Compound  Space group  observed  Functional  Remark  Total magnetic moment per atom [μ_B/atom]
Co  Im3̄m, no. 229  saturation moment per atom = 1.41 μB (bcc)  DFT-r2SCAN  -  1.92
Sm2OSe2  P21/c  -  r²SCAN+rVV10  4f moments left out  0.00
PrNi₄B  P6/mmm, no. 191  saturation moment per atom = 0.3 μB  DFT-r2SCAN  4f moments left out  0.00
scheelite SmVO₄  -  -  DFT-r2SCAN  4f moments left out  0.00
Ba₂TiO₄  I4/mmm, no. 139  -  DFT-HSE06  -  0.00
Ba₃Pd₄Bi₄  Immm, no. 71  -  r²SCAN+rVV10  -  0.00
Heusler LaAg₂In  -  -  DFT-r2SCAN  -  0.00
Sc₃SbTe₃  I4₁32, no. 214  -  r²SCAN+rVV10  -  0.00
Cu₂As  P4/nmm, no. 129  -  DFT-r2SCAN  -  0.00
V₂Al₃  P4/m, no. 83  -  DFT-r2SCAN  -  0.00
Ba₂GeTe₂S₂  P2₁/m, no. 11  -  r²SCAN+rVV10  -  0.00
LiH2SeI  P21  -  r²SCAN+D4  -  0.00
Ti₂Co₃Pt₃  Pmmm, no. 47  -  DFT-r2SCAN  -  0.34
Au₄In₃Sb  Pmm2, no. 25  -  DFT-r2SCAN  -  0.00
Fe₄Al₃  P1, no. 1  -  DFT-r2SCAN  the magnetic order is undecided  0.00
Y₂Re₃Si₅  P4/mnc, no. 128  -  DFT-r2SCAN  -  0.00
Cu₄CdZnSn₂S₈  P4̄2m, no. 111  -  DFT-r2SCAN  -  0.00
Bi₂ZrO₅  Pnma, no. 62  -  DFT-HSE06  -  0.00
TlAg₂GaSe₄  I4̄, no. 82  -  DFT-r2SCAN  -  0.00
Ba₂MnO₃  C2/c, no. 15  -  DFT-r2SCAN  -  0.00
HfGa  Pnma, no. 62  -  DFT-PBEsol  -  0.00
Sn₇MoO₁₆  P1̄, no. 2  -  DFT-r2SCAN  the magnetic order is undecided  0.08
Ag₂Al₂TeSe₃  C2, no. 5  -  DFT-r2SCAN  -  0.00
La₃Ni₂Zn  P2₁/c, no. 14  -  DFT-r2SCAN  -  0.00
α-SrSiO₃  -  -  r²SCAN+rVV10  -  0.00
Y3SiN2  P63/mmc  -  r²SCAN+rVV10  -  0.00
Sr₃Al₂O₆  P2₁/c, no. 14  -  r²SCAN+rVV10  -  0.00
Hf₂ZrGe₂  Cmmm, no. 65  -  DFT-r2SCAN  -  0.00
CuMn2F9  P-3m1  -  DFT-r2SCAN  -  0.50
AgCdAlTe₃  C222₁, no. 20  -  DFT-r2SCAN  -  0.00
Ag24S8ClF7  R3  -  DFT-r2SCAN  -  0.00
LiGd₂S₃  C2/c, no. 15  -  r²SCAN+rVV10  -  0.00